Computed values

MnCr₂Se₄ (Fd3̄m)
functional: r2SCAN shifted to the HSE06 gap
refractive index at long wavelengths: 2.99
electronic permittivity: 8.95
refractive index at 589 nm: 3.85
onset of direct absorption at 1 per μm: 1.94 eV
calculated onset above band gap: 0.88 eV
onset of direct absorption at 10 per μm: 2.11 eV

CaPd₂ (P6₃/mmc)
functional: r2SCAN
nearest neighbours (Pd–Pd): 2.68 Å
nearest neighbours (Ca–Pd): 3.17 Å

Hf₅Rh₆Au (Immm)
functional: r2SCAN
elastic constant (C44): 79.1 GPa
elastic constant (C55): 54.1 GPa
elastic constant (C66): 45.9 GPa

BaEuI2Br2 (P2/c)
functional: r2SCAN+rVV10
formation energy: -2.15 eV per atom

Ta₂Nb₄Au₃C₃ (C2/c)
functional: r2SCAN
states at Fermi level with spin-orbit coupling: 0.51 per eV per atom

CaMg5Rh2 (Immm)
functional: r2SCAN
bulk modulus: 50 GPa

Ca₂ZnBiSb (Cmc2₁)
functional: r2SCAN+rVV10 shifted to the HSE06 gap
refractive index at long wavelengths: 3.57
electronic permittivity: 12.8
refractive index at 589 nm: 4.49
birefringence at long wavelengths: 0.103
birefringence at 589 nm: 0.516
onset of direct absorption at 1 per μm: 0.65 eV

RbP₁₁ (P2₁/m)
functional: r2SCAN+rVV10
nearest neighbours (P–P): 2.15 Å
nearest neighbours (Rb–P): 3.42 Å

U2RuC2 (I4/mmm)
functional: r2SCAN
permittivity at 633 nm (ε1): 1.6
permittivity at 633 nm (ε2): 22

PuZrN₂Te (P2₁/m)
functional: r2SCAN
spin polarisation of current: 100 %

AgCuF3 (Pbam)
functional: r2SCAN+U
net magnetic moment: 0.00 μB per atom

La₅YTe₆ (C2/m)
functional: r2SCAN+rVV10
nearest neighbours (Y–Te): 3.10 Å
nearest neighbours (La–Te): 3.21 Å

NaCdMnCl5 (C2/c)
functional: r2SCAN+U+rVV10
mean electron effective mass: 0.52 electron masses

Au₂Sb₃ (R3̄m)
functional: r2SCAN+rVV10
reflectance (450 nm): 84 %
reflectance (550 nm): 85 %
reflectance (633 nm): 85 %
reflectance (650 nm): 85 %

LiFe(HPO3)2 (I-42d)
functional: r2SCAN+U
field gradient Vzz (H): 1.74 ×10²¹ V/m²
field gradient's asymmetry (H): 0.01
quadrupole coupling size (H): 0.120 MHz
highest NQR line (H): 0.091 MHz
field gradient Vzz (P): -2.48 ×10²¹ V/m²
field gradient's asymmetry (P): 0.64

RbVO₂(SO₄)·3H₂O (P2₁)
functional: HSE06
calculated least direct gap: 4.72 eV
calculated band gap with spin-orbit coupling: 4.69 eV

PdCu₄Al₂ (I4/mmm)
functional: r2SCAN
quadrupole coupling size (Al): 1.37 MHz
highest NQR line (Al): 0.409 MHz

C₈H₁₂ClN₃O₃S (P2₁)
functional: r2SCAN+rVV10
nearest neighbours (H–O): 0.98 Å
nearest neighbours (H–N): 1.02 Å
nearest neighbours (C–H): 1.08 Å
nearest neighbours (C–O): 1.22 Å
nearest neighbours (C–N): 1.32 Å
nearest neighbours (C–S): 1.80 Å

Ta₈N (P4₂/mnm)
functional: r2SCAN
plasma frequency: 4.53 eV
rms Fermi velocity: 4.29 ×10⁵ m/s
resistivity times mean free path: 10.7 ×10⁻¹⁶ Ω m²
lowest plasma frequency: 3.61 eV
highest plasma frequency: 5.97 eV
resistivity times mean free path along best axis: 6.29 ×10⁻¹⁶ Ω m²

PdGaCrO6 (P42nm)
functional: r2SCAN
distance to the next valence band of its spin: 0.12 eV

MnFe₃ (P6̄m2)
functional: r2SCAN
mean Bader basin volume (Mn): 12.6 Å³
mean Bader basin volume (Fe): 13.0 Å³

Zr₃Ru₂Rh (P4/mmm)
functional: r2SCAN
mean interband ε2 from 800 to 2500 nm: 37

Zn2(SO3)(SO4) (P-1)
functional: r2SCAN shifted to the HSE06 gap
refractive index at long wavelengths: 1.71
electronic permittivity: 2.93
refractive index at 589 nm: 1.73
birefringence at long wavelengths: 0.087
birefringence at 589 nm: 0.092
Abbe number: 55

KMgCrSe₃ (P2₁/m)
functional: r2SCAN+rVV10
electrons per atom (filled shells, K 3p): 6.0
band centre from the valence band top (filled shells, K 3p): -13.95 eV
electrons per atom (filled shells, Cr 3d): 4.7
band centre from the valence band top (filled shells, Cr 3d): -2.05 eV
electrons per atom (filled shells, Se 4p): 5.0
band centre from the valence band top (filled shells, Se 4p): -2.50 eV